{"compound": "rhombohedral AlIn4N4Sb", "space_group": "R3m, #160", "method": "PET-OMat-S (machine-learned potential)", "bulk modulus K [GPa]": 86}
{"compound": "Cu2CdTiSTe3", "space_group": "Cm", "method": "DFT-LDA", "mean atomic volume [A^3/atom]": 25}